Computed values

formula	symmetry	system	functional	remark	ΔEf (q = 0) at a hydrostatic volume change ΔV/V0 = +1.5% [meV]	change in defect formation energy at -2% biaxial strain in the (001) plane for charge state 0 [meV]
alpha-quartz SiO2	P3_221	potassium–boron complex (K_i–B_Si), lowest formation energy configuration for each q	HSE06 hybrid DFT	depends on the cell's size; it may have changed its form; not checked against measurements	-79	244